Computed values

crystal & space group & system & functional & remark & result \\
\hline
Al$_{5}$P$_{2}$As$_{3}$ & #119 & external pressure of 6 GPa & HSE & - & calculated band gap 2.0 eV \\
ScCo2Sn & Fm-3m & -1.5% biaxial strain in the (001) plane & PET-OMat-S (machine-learned potential) & without LO-TO splitting & highest zone-center phonon 270 cm-1 \\
Ca$_{3}$SiF$_{2}$ & #63 & - & DFT-LDA & - & formation energy -2.3 eV/atom \\
Ni$_{3}$In$_{2}$Au & #191 & - & MACE-MPA-0 (machine-learned potential) & without LO-TO splitting & highest zone-center phonon 222 cm-1 \\
TaAlB & #63 & - & HSE & - & calculated band gap 0.0 eV \\
Cu$_{3}$VSe$_{3}$Te & #160 & - & GGA-PBEsol & doubtful & mean electronic relative permittivity 9.766; long-wavelength refractive index (mean over directions) 3.125 \\
InAl$_{5}$ & #47 & - & AM05 & doubtful & density of states within about 0.2 eV of the Fermi level 0.386 states/eV per atom \\
Sr$_{2}$Ca$_{2}$Mg$_{2}$SbAsP$_{2}$ & #8 & - & GGA-PBEsol & - & transverse speed of sound in a polycrystal 2.953 km/s; elastic Debye temperature 328.4 K; hole mass (harmonic mean over directions) 0.366 m_e \\
RuCuAl$_{4}$ & #156 & - & r²SCAN & - & resistivity times mean free path, ρλ (along c) 12.98 10⁻¹⁶ Ω m² \\
Zr$_{2}$NbMo$_{5}$ & #12 & - & r²SCAN & - & density of states within about 0.2 eV of the Fermi level 0.855 states/eV per atom \\
K2InH5 & P4/mmm & - & r2SCAN+D3(BJ) & - & lowest optical phonon at the zone centre (negative if imaginary) 72.64 cm⁻¹; mean electronic relative permittivity 3.201; long-wavelength refractive index (mean over directions) 1.789 \\
KRbZnSe$_{2}$ & #46 & - & MACE-MPA-0+D3(BJ) (machine-learned potential) & - & shear modulus (Hill average) 8.03 GPa; Young's modulus (Hill average) 21.77 GPa; highest zone-centre vibration of the computed cell 218.4 cm⁻¹; energy of mixing from K2ZnSe2 and Rb2ZnSe2 in the Ibam structure 3.332 meV/atom; Poisson's ratio (Hill average) 0.355; longitudinal speed of sound in a polycrystal 3.043 km/s \\
Mg$_{6}$GeO$_{8}$ & #225 & - & r²SCAN & - & volume 10 Å³/atom \\
BaSr$_{2}$CaO$_{4}$ & #65 & - & GGA-PBEsol & - & mean electronic relative permittivity 4.044; long-wavelength refractive index (mean over directions) 2.011 \\
K2CdSiSe4 & I-42m & - & GGA-PBEsol & - & formation energy -0.7 eV/atom \\
AgAl4 & R-3m & on the lattice of CoAl4 & PBEsol+SOC & - & density of states within about 0.2 eV of the Fermi level 0.316 states/eV per atom \\
CsTlK2I4 & P2/m & - & HSE & - & lowest optical phonon at the zone centre (negative if imaginary) 23.16 cm⁻¹ \\
Mo$_{5}$Ru & #123 & with the lattice vectors of Ta$_{5}$Ru & HSE & - & calculated band gap 0.0 eV \\
SrCdS2O8 & P-3m1 & - & GGA-PBEsol & - & bulk modulus 68 GPa \\
Ba$_{2}$ZrFeO$_{6}$ & #225 & - & HSE & - & lowest optical phonon at the zone centre (negative if imaginary) -432.5 cm⁻¹ \\
FeP$_{2}$ & #140 & - & TM & - & density of states within about 0.2 eV of the Fermi level 0.474 states/eV per atom \\
NbCu2 & P6/mmm & - & GGA-PBEsol & - & resistivity at 300 K 9 μΩ cm \\
Ge & #96 & (001)-plane biaxial strain: +1.5% & LAK & - & energy relative to the unstrained cell 4.579 meV/atom; mean in-plane stress, positive in tension 2.122 GPa \\
BaCaBiH & #187 & - & r2SCAN-L & - & formation energy -0.9 eV/atom \\